La3Pt6Cu2Au (C2/m) by DFT-HSE06 → V/N 19 Å^3/atom
CsH2I (Pmmn) by mBEEF → effective mass of electrons 1.10 mₑ
Rh4Bi4Se3S (R3), +1.6% uniaxial strain along [11-20], other dimensions held by PET-OMAD-S (machine-learned potential) → E_strained − E_unstrained 2.920 meV/atom, axial stress under uniaxial loading (tensile positive) 2.838 GPa
Ga3B2P3Sb2 (R3m), +1% biaxial strain in the (0001) plane by DFT-HSE06 → density of states within about 0.2 eV of the Fermi energy 0.059 states/eV per atom, E_strained − E_unstrained 2.311 meV/atom, mean biaxial stress (tension positive) 1.837 GPa